{"formula": "CaAs", "sg": "No. 194", "case": "NiAs-type starting geometry", "xc": "PET-MAD-S 1.6 (machine-learned potential)", "total-energy difference E − E_P-62m [meV per atom]": 320.4}